Calculated properties

Si substituting for C (site 1 of 2) in Ti2CN [P-1] (1 in 6) was studied in r2SCAN+D3(BJ), where its electronic density of states near the Fermi level (within about 0.4 eV) equals 0.325 states/eV per atom. Within PBEsol, a bismuth substitutional on titanium in C2 O6 Ti1 [P2_1/c] (substituted fraction x = 1/4) (remark: doubtful: the cell isn't fully relaxed) is found to have a total spin magnetic moment of the cell of 1 μ_B and a largest atomic spin magnetic moment of 0.093 μ_B. Within r2SCAN+rVV10, Ca1 Hf2 O6 Pb1 [Imm2] is found to have a theoretical largest E_g near the Fermi energy of 3.784 eV and a theoretical energy gap between occupied and unoccupied states of 3.784 eV. Within HSE06, Cs substituting for Ba in BaRhCu2 [R3m] (1 in 8) is found to have a ΔE_sub of 1.83 eV. Within r2SCAN, Na substituting for Hf in tetragonal SrHfO3 [I4/mcm] (25% Na) is found to have a total spin magnetic moment of the cell of 3.003 μ_B and a largest atomic spin magnetic moment of 0.470 μ_B. Within r2SCAN, a Ti2InN MAX phase(11-20) slab (t_film = 4.6 Å) is found to have an electronic density of states near the Fermi level (within about 0.2 eV) of 0.427 states/eV per atom. Within r2SCAN, As4 Ga5 In1 P2 [Cm] is found to have a theoretical largest E_g near the Fermi energy of 1.002 eV and a theoretical energy gap between occupied and unoccupied states of 1.002 eV. beta-NaFeO2-type MgSnN2 was studied in PBEsol (remark: doubtful: two programs disagree under PBEsol), where its formation energy from the elements equals -0.44 eV atom⁻¹. Within HSE12, Mn1 Pt6 Y1 [P4/mmm] is found to have an electronic density of states near the Fermi level (within about 0.4 eV) of 0.397 states/eV per atom, a spin polarization near E_F of -10.84 % and a largest atomic spin magnetic moment of 4.451 μ_B. Within MACE-MPA-0 (machine-learned potential), Li substituting for Al in β1-Cu3Al [Fm-3m] (1 in 8) is found to have a ΔE_sub of 0.53 eV. Within HSE06, Hf substituting for Ca in CaAl4O7 [C2/c] (1 in 4) (remark: doubtful: the moment doesn't fit the electron count, so bands are partly filled on this k-mesh) is found to have a theoretical largest E_g near the Fermi energy of 4.714 eV, a theoretical energy gap between occupied and unoccupied states of 0.000 eV, a total spin magnetic moment of the cell of 0.750 μ_B and a largest atomic spin magnetic moment of 0.651 μ_B. Within PBEsol, an Au1 Hf1 Pt2(110) slab [P4/mmm] (t_film = 12.2 Å) is found to have an electronic density of states near the Fermi level (within about 0.2 eV) of 0.343 states/eV per atom.